Simulation summary

formula	symmetry	system	theory	remark	result
MgO	Fm-3m	C on O's site, net spin 1 μB at charge +3 and 2 μB at charge +2, in a metastable form at charge +2	HSE06	it has rearranged away from the named sites; one charge is never the lowest (negative U); a lower electronic state was found; such values missed their lab check	emission FWHM at 0 K for electron capture in charge state +3 0.62 eV; full width at half maximum of the emission band at 0 K for hole capture at charge +2 0.64 eV
the bcc Mo(110) / Al-terminated θ-CuAl2(110) junction	-	listed from the bottom up, matched at 11:4 surface cells, strained by up to 2.6%, each crystal's close-packed rows turned from the last one's by 13°	r²SCAN	an idealized interface; a lead's crystal is distorted beside the interface; a lower structure may exist	Bader charge transfer per unit area, bottom Mo (positive when this Mo donates electrons) -2.8 e/nm²; net Bader charge per area σ_Bader of the upper CuAl2 2.8 e/nm²
amorphous Ga-Zn mixed oxide with a molar Ga-to-Zn ratio of 5:1	-	O atom (bonded to 2 Ga and 1 Zn at 1.84 to 2.11 Å), defect-free, quenched sample 4	LAK on r2SCAN geometries	such values missed their lab check; a learned potential made the glass	¹⁷O C_Q 3.55 MHz
C	Fd-3m, no. 227	oxygen-vacancy complex (O_C–V_C), charge +1, spin 1/2, about Cs symmetry, nucleus: C with 4 C at 1.54 to 1.56 Å, 4.4 Å from the atom with the most spin	PBEsol on HSE06 geometries	may be spin-contaminated	isotropic ¹³C hyperfine coupling constant -6.91 MHz; dipolar part of the ¹³C hyperfine interaction, (A∥ − A_iso)/2 -1.43 MHz; net spin within the atom's Voronoi cell -0.012 electrons
rhombohedral YOF	R-3m	Ag on Y's site, in the growth that favours it most, with chemical potentials relative to the elements of 0 eV for Ag and -8.27 eV for Y	r2SCAN with HSE06 band edges	not checked against measurements	defect formation energy ΔHD,q (q = +2, EF = EV) 1.13 eV; defect formation energy ΔHD,q (q = +1, EF = EV) 2.33 eV; defect formation energy ΔHD,q (q = 0, EF = EV) 3.35 eV; defect formation energy ΔHD,q (q = -1, EF = EV) 5.07 eV; defect formation energy ΔHD,q (q = -2, EF = EV) 7.79 eV; ΔHf (EF = E_VBM + Eg/2) 1.16 eV
theta-Al2O3	-	nitrogen–vacancy complex (N_O–V_Al), charge 0, spin 1, on the Al site with 4 O at a mean 1.77 Å and the O site with 3 Al at a mean 1.83 Å, about Cs symmetry, nucleus: Al with 6 O at 1.84 to 2.02 Å, 2.64 Å from the atom with the most spin, mean of 2 alike	PBEsol on HSE06 geometries	the isotropic part lacks core polarization	a_iso(²⁷Al) 27.8 MHz; ²⁷Al dipolar hyperfine coupling b (A∥ = a_iso + 2b) 2.45 MHz
diamond cubic Si	Fd-3m	interstitial Ca, charge 0, spin 1, about C3v symmetry, nucleus: Ca with 10 Si at 2.56 to 2.82 Å, part of the defect and with the most spin	DD-PBE0 on HSE06 geometries	probably depends on the cell's size; the isotropic part lacks core polarization	a_iso for calcium-43 -0.15 MHz; anisotropic ⁴³Ca hyperfine constant b (A∥ = a + 2b) 0.17 MHz
Ge(110) with a single hydrogen atom chemisorbed on each first-layer germanium atom	-	etch step (*Ge)(*GeH)2GeBr + HBr(g) → (*GeH)2GeBr2 + *GeH (HBr breaking the Ge-Ge back bond), 1.36 nm² cell	RPBE//r2SCAN+rVV10	r2SCAN+rVV10 missed its lab check on barriers	activation energy from the adsorbed state 2.00 eV; transition state energy ETS referenced to the free reactants 1.98 eV; reverse barrier 1.91 eV
β-Si3N4	P63/m, no. 176	silver on the silicon site, charge 0, spin 3/2, about Cs symmetry, nucleus: N with 2 Si at 1.67 to 1.68 Å and 1 Ag at 2.01 Å, 3.35 Å from the atom with the most spin, mean of 2 alike	HSE06	-	site-projected net spin of p character (PAW sphere) 0.209 electrons
interstitial F in amorphous In-Zn oxide (In:Zn = 1:1)	-	mean over sites	DD-PBE0	a learned potential made the glass; not checked against measurements; a lower hop is often missed; one hop doesn't show how mobile it is	lowest barrier to a single site-to-site hop of F, q = -1 0.97 eV
hafnium oxide (HfO2)	Pca21, no. 29	yttrium on the hafnium site, charge +1, spin 1, about C1 symmetry, nucleus: Hf with 7 O at 2.02 to 2.18 Å, 2.18 Å from the atom with the most spin	HSE06	a lower, rearranged state exists; the defect's images may have set the spin's place; the electron may be partly the host's own; the isotropic part lacks core polarization	isotropic hyperfine coupling constant of ¹⁷⁷Hf -14.7 MHz; axial part (A∥ − A_iso)/2 of the ¹⁷⁷Hf hyperfine tensor -0.37 MHz
amorphous In-Zn mixed oxide with a molar In-to-Zn ratio of 1:2	-	O atom (bonded to 1 In and 3 Zn at 1.94 to 2.10 Å) (the higher in coupling of 2 such), defect-free, quenched sample 4	r2SCAN with semicore states	such values missed their lab check; a learned potential made the glass	¹⁷O C_Q -1.40 MHz